Simulation summary

oxidation of the Si–Ge bond in the SiGe cluster model Si(GeH₃)(SiH₃)(OH)-GeH₃ by H₂O₂ in aqueous solution, multistep oxidation in 1 M etchant with 3 extra explicit solvent waters by ωB97M-V/C-PCM//B3LYP-D4 (remark: this method missed its lab check) => Gibbs energy change ΔG for forming the prereaction complex from the separated reactants at 25 °C 27.8 kJ mol⁻¹, ΔG(INT) vs. separated reactants (adduct, 25 °C) 82.5 kJ mol⁻¹, ΔG_rel(TS2) vs. separated reactants, Ge-O making, Si-Ge and O-O breaking, 4 H transfers, 25 °C 97.5 kJ mol⁻¹, Gibbs free energy change from the separated reactants to the product complex at 25 °C -427.4 kJ mol⁻¹
tetragonal TiAlN₂ (I4₁/amd), interstitial Ta (Taᵢ) diffusion, alloy with ordered site occupancies by RPBE on r2SCAN geometries (remark: not checked against measurements; a lower path may be missing) => 3D migration barrier 3.38 eV, transition-state solution energy of Ta, highest saddle, vs. elemental bulk Ta 11.52 eV
hydrogen-terminated silicon (110) with one Si-H bond per top-layer atom, etch step (*Si)(*SiH)Si(OH)2 + H2O(g) → (*Si)Si(OH)3 + *SiH2 (H2O breaking the Si-Si chain bond; once the site has reacted with 1 H2O), 1.25 nm² slab model by transition-state theory on r2SCAN+rVV10 (remark: this method missed its lab check on barriers) => log10 of the reaction rate per free site in s⁻¹ from the gas phase at 1 Torr and 25 °C -16.1, log10 of the reaction rate per free site in s⁻¹ from the gas phase at 1 Torr and 250 °C -8.4, log10 of the reaction rate per free site in s⁻¹ from the gas phase at 1 Torr and 600 °C -4.1, base-10 logarithm of the first-order rate constant in s⁻¹ for reaction of the adsorbed reactant at 25 °C -13.3, base-10 logarithm of the first-order rate constant in s⁻¹ for reaction of the adsorbed reactant at 250 °C -2.5, base-10 logarithm of the first-order rate constant in s⁻¹ for reaction of the adsorbed reactant at 600 °C 3.2
a-In-Ga-O (cation ratio In:Ga = 2:1), O atom (bonded to 3 In at 2.09 to 2.22 Å), quenched, defect-free, sample ID 8 by HSE06 on r2SCAN geometries (remark: such values missed their lab check; a learned potential made the glass) => C_Q (e²qQ/h) of ¹⁷O 6.23 MHz